Simulation summary

O vacancy in the vicinity of the a-InGa3Zn2O8/a-HfO2 interface, mixed Ga/Hf coordination (2 Ga, 1 Hf), 1.4 Å inside a-InGa3Zn2O8 from interface 1
functional: TASK
remark: one site in one model; a metastable level in HSE06; the glass itself may hold the carrier; includes a wider rearrangement of the stack; not converged with the cell's size; the same calculation in HSE06 missed its lab check
(+1/0) charge transition level above the a-InGa3Zn2O8 VBM: 1.84 eV

oxygen vacancy with incorporated hydrogen near the interface between amorphous Al2O3 and the amorphous InGa3Zn2O8 beneath it, distance from interface 1 into the amorphous InGa3Zn2O8: 1.1 Å
functional: DFT-r2SCAN
remark: one site in one model; one charge is only metastable; the glass itself may hold the carrier; the passivant doesn't stay bonded at the defect; includes a wider rearrangement of the stack; an unsure charge correction; the same calculation in HSE06 missed its lab check
(+3/+1) charge transition level above the a-InGa3Zn2O8 VBM: 2.31 eV